crystal & symmetry & theory & electric field gradient V$_{zz}$ at P [×10²¹ V/m²] & EFG asymmetry parameter η at the P site & electric field gradient V$_{zz}$ at O [×10²¹ V/m²] & EFG asymmetry parameter η at the O site & size of the O NMR quadrupolar coupling C$_{Q}$ [MHz] & highest NQR transition frequency for O [MHz] \\
\hline
sodium trithiophosphate (Na$_{3}$POS$_{3}$) & Cmc2$_{1}$ & r²SCAN & -2.23 & 0.74 & 9.20 & 0.05 & 5.69 & 1.71 \\